First-principles data

ωB97X-D3(BJ) run on product complex of the gas-phase protolysis Rh(MeCp)(chd) + CH3SH → Rh(CH3S)(chd) + MeCpH, singlet; MeCpH: 1-methylcyclopentadiene, chd: 1,3-cyclohexadiene finished: r(H–C) for the bond made in the reaction = 1.10 Å, Mayer bond order of the new H–C bond made by the reaction = 0.93
RPBE on r2SCAN geometries run on TiN (space group No. 225), vanadium-on-titanium substitution, rich limits set by the pure elements or spontaneous vacancies, ignoring other compounds (remark: not checked against measurements) finished: dissolution energy of V from bulk V (Ti-rich) = 0.41 eV, dissolution energy of V from bulk V (N-rich) = -1.35 eV
r2SCAN+rVV10 run on Si(111) slab with every first-layer Si singly terminated by H, B atom (bonded to 4 H, and to Si of the surface) of intact adsorbed BH3, coverage 0.87 per nm² finished: smallest bond length d(B–H) = 1.20 Å, largest bond length d(B–H) = 1.29 Å, adsorbate–surface B–Si bond length = 2.22 Å, vertical position with respect to the top non-H surface atom prior to adsorption = 2.2 Å
PBE0-D3(BJ)/SMD//B3LYP-D4 run on Si-O scission by HF(aq) in Si(OH)₃-OSn(OH)₃ (Sn silicate cluster), 3 further explicit waters, etchant at 1 mol/L, associative path (remark: this method missed its lab check; includes the metal's uptake of water; the metal may hold too few waters; forms with a further bridge, which can be much lower, were left out) finished: relative Gibbs energy of TS1 (Si-F formation, 25 °C, separated reactants taken as zero) = 5.4 kJ/mol, relative free energy ΔG of the adduct IM1 at 25 °C (separated reactants taken as zero) = -2.8 kJ/mol, ΔG‡ of TS2 (2 H transfers) measured from the separated reactants at 25 °C = 11.8 kJ/mol, G_rel of intermediate 2 (adduct, 25 °C, reference: reactants at infinite separation) = -22.2 kJ/mol, Gibbs energy ΔG of the Si–O bond-breaking transition state TS3 at 25 °C referenced to infinitely separated reactants = -5.2 kJ/mol
rev-vdW-DF2 with HSE06 band edges run on CaF₂ (space group No. 225), point defect Coᵢ, with the pure elements as reservoirs (remark: a lower state may be missing; not checked against measurements) finished: formation energy with the Fermi level at midgap = 3.96 eV, stable charge state q at midgap E_F = 1 e
r2SCAN+rVV10 run on uncovered InP (110) crystal face, etch step HCl(g) → Cl (on 1 In) + H (on 1 P) (HCl splitting its H-Cl bond, starting over In and P), 1.47 nm² cell (remark: charges from the smooth valence density) finished: sum of the Bader charges of the atoms from the gas phase (products adsorbed) = -1.04 e
HSE06-D3(BJ)//r2SCAN+rVV10 run on otherwise clean Ge(001)-2×1, strained by −3.0% in its plane, reaction SiH2* → SiH* + H* (decomposition of an adsorbed fragment; the group's H moves to a surface Ge atom that is bonded to its site) bridging neighbouring atoms of two dimers in one row (Ge and Ge), 2.41 nm² cell (remark: not checked against measurements; a state with two lone dangling bonds may have a lower, spin-polarized form) finished: ΔE_rxn = 0.53 eV
rev-vdW-DF2 run on low-cristobalite SiO₂(101) (single-silanol coverage: 4.9 nm⁻²), band of the O-H stretch of hydrogen-bonded OH bonded to Si (one mode per cell) at the reacting site after the step O-SiMe3* + AlMe2(OiPr) → O-AlMe(OiPr)* + SiMe4 (earlier: SiMe3(NMe2) binds at O-H and loses NMe2 as HNMe2), 1.6 nm² cell (remark: the product may have lower forms) finished: mean internuclear distance r of the bonds taking part in the stretch = 1.023 Å
r2SCAN run on InAs (space group F-43m), under a constant hydrostatic pressure of 8 GPa, in tension along [100], other stresses relaxed, stress and strain counted from the hydrostatic state finished: volume change at 15% tensile strain = 3.0 %, volume change at 17.5% tensile strain = 3.7 %
HISS run on O vacancy near where SiO₂ meets the (1-100) face of 4H-SiC, 4.4 Å into the amorphous SiO2 from interface 1, at a site bonded to 2 Si (remark: one site in one model; shallow levels aren't counted) finished: stable charge state at the VBM of 4H-SiC = 2 e, defect charge state with the Fermi level at the conduction band edge of 4H-SiC = 0.00 e
PBEsol ΔSCF on r2SCAN+rVV10 geometries run on non-crystalline Al₂O₃ carrying 7.2 OH per nm² of surface, C atom (bonded to 2 H, O and C; one of 4 alike) of intact adsorbed Si(OEt)4, coverage 0.45 per nm² (remark: not checked against measurements; one small patch, and a learned potential made the glass; the surface is metastable, as it has a lower form) finished: core-level C 1s binding-energy shift relative to C bonded to 2 H, O and C in gaseous Si(OEt)4 = 0.02 eV
DD-PBE0 on HSE06 geometries run on polar orthorhombic HfO₂ (space group No. 29), (Hᵢ + Ti_{Hf}) complex, charge 0, spin 1/2, about C1 symmetry, nucleus: O with 1 Ti at 2.08 Å and 3 Hf at 2.12 to 2.22 Å, 2.08 Å from the atom with the most spin (remark: the electron may be partly the host's own) finished: a_iso(¹⁷O) = 2.76 MHz, A_dip(¹⁷O) (A∥ = A_iso + 2A_dip) = -2.32 MHz, ¹⁷O quadrupole coupling constant = -1.07 MHz, net spin within the atom's Voronoi cell = 0.017 electrons
HSE06 on r2SCAN+rVV10 geometries run on Ca and Si co-doped wurtzite Al₀.₆₇Sc₀.₃₃N (2.08% and 2.08% of cation sites, respectively), stress-free, one quasi-random Al30Sc16SiCaN48 cell, lowest unconstrained path found for polarization reversal in 48 formula units (remark: not checked against measurements) finished: polarization switching barrier = 67.6 meV per formula unit
B3LYP-D4/C-PCM run on the intermediate in the aqueous cleavage of the Si-N bond of Si(CH2SiH3)(OH)2-NHSiH3 (a cluster model of SiCN) by H3PO4 with H3O⁺, 3 further explicit waters, etchant at 1 mol/L, its parts already together, associative path; at this point: adduct finished: Si(central)–N(leaving) bond length = 2.015 Å
DD-PBE0 on HSE06 geometries run on wurtzite AlN (space group No. 186), (Hᵢ + Sc_{Al}) complex, charge 0, spin 1/2, about Cs symmetry, nucleus: N with 3 Al at 1.87 to 1.88 Å, 1 Sc at 2.11 Å and 1 H at 2.15 Å, 2.15 Å from the atom with the most spin (remark: this charge is never the stable one) finished: a_iso(¹⁴N) = 10.2 MHz, ¹⁴N anisotropic hyperfine constant b (A∥ = a + 2b) = 3.74 MHz, ¹⁴N quadrupole coupling constant e²qQ/h = -0.76 MHz, net spin within the atom's Voronoi cell = 0.066 electrons
r2SCAN+rVV10 run on wurtzite Zn0.67Mg0.33O with Sc on 8.33% of the cation sites and compensating vacancies on 4.17% of the cation sites, stress-free, one quasi-random Zn26Mg16Sc4O48 cell (remark: not checked against measurements) finished: v_L along c at constant D = 5.84 km/s
r2SCAN on r2SCAN+rVV10 geometries run on bare (0001)-oriented cobalt surface, C atom (bonded to 2 O and C) of intact adsorbed EtCOOH, coverage 1.19 per nm² finished: ground-state QTAIM charge of C = 1.53 e, Bader charge of C with the core hole (hole charge included) = 0.32 e, local spin magnetic moment on C in the ground state = -0.02 Bohr magnetons, C local spin moment in the core-ionized state = 0.34 Bohr magnetons, adsorbate Bader electron gain in the core-hole state (overstates charge transfer) = 1.03
harmonic transition-state theory on rev-vdW-DF2 run on SiHCl₃* dissociation to SiCl₃* + H* on the (110) face of Si-terminated Mo₃Si carrying 3.7 PF₃ per nm², 1.35 nm² cell (remark: this method missed its lab check on clean surfaces' barriers; may be too fast, as any rise to the separated fragments isn't counted) finished: log₁₀ of the forward rate constant k_f (s⁻¹) at 200 °C = 7.7, log₁₀ of the forward rate constant k_f (s⁻¹) at 300 °C = 8.4, log₁₀ of the forward rate constant k_f (s⁻¹) at 400 °C = 8.9
HSE06 run on sinoite (Si₂N₂O), (B_{Si} + B_{Si}) complex, charge -1, spin 1/2, about C1 symmetry, nucleus: N with 1 B at 1.59 Å and 2 Si at 1.71 to 1.73 Å, 2.64 Å from the atom with the most spin finished: site-projected net spin of p character (PAW sphere) = 0.023 electrons
HSE06 on r2SCAN geometries run on indium zinc oxide (amorphous, 2 In per 1 Zn), O atom (bonded to 3 In and 1 Zn; 2.45 Å from the defect) at two interstitial H from a split H2 (charge 0; as one H on metal and a hydroxyl; the metals nearest to either H are Zn at 1.8 Å, In at 2.0 Å, Zn at 2.5 Å, In at 2.6 Å and In at 2.6 Å) (remark: such values missed their lab check; a learned potential made the glass) finished: ¹⁷O C_Q = 2.53 MHz
ωB97M-V/SMD//B3LYP-D4 run on Sn–O bond cleavage in Sn(OH)₃-OSn(OH)₂CH₃ (tin-oxo photoresist cluster model) by H₃PO₄ in aqueous solution, 3 further explicit waters, etchant at 1 mol/L, a path on which the metal first binds the new group (remark: this method missed its lab check; no saddle was found, so a constrained structure stands in for it; includes the metal's uptake of water; the metal may hold too few waters; forms with a further bridge, which can be much lower, were left out) finished: ΔG of TS2 vs. separated reactants (Sn–O cleavage, 25 °C) = -42.9 kJ/mol
optB88-vdW on rev-vdW-DF2 geometries run on bare tetragonal SrTiO3(001), TiO2-ended, ordered monolayer of the carboxylic acid C7H6O2 (R-COOH → RCOO* + H*, R = phenyl, H* on a surface anion) (remark: not checked against measurements; a small difference, which magnifies errors) finished: differential reaction energy per molecule from 2.20 to 3.30 molecules/nm² (negative = favorable) = -2.8 eV, differential reaction energy per molecule from 3.30 to 4.95 molecules/nm² (negative = favorable) = -1.6 eV
r2SCAN+rVV10//rev-vdW-DF2 run on atomic Al adsorbed on Al/Rh-terminated RhAl(110) precovered with 4.0 Cl per nm², 1.01 nm² cell (remark: the same calculation in rev-vdW-DF2 missed its lab check on clean surfaces; the layer rearranges into a higher form than its reference, and a lower one may exist; an adsorbed state may be short-lived) finished: formation energy with respect to Al(s) = 0.04 eV, adsorption energy relative to that on the clean surface (positive = destabilized) = 0.59 eV
PBEsol on r2SCAN+rVV10 geometries run on shorted metal-insulator-metal capacitor with TiC(110) electrodes and a wurtzite AlN(0001) dielectric, 8 cation planes thick, rock-salt TiC strained to fit the film, single domain (remark: the same calculation in r2SCAN+rVV10 missed its lab check; an electrode reconstructed; an interface reacted; includes any change in the interface's bonding) finished: ferroelectric modulation of the electron barrier height (polarisation away from minus towards the electrode) = 0.39 eV